DFT results

AgCdVO₄ [P4̄2₁m, #113]; r2SCAN; E_f: -1.67 eV/atom
Li2Mg2PN [R-3m]; r2SCAN+rVV10; E_f: -0.57 eV/atom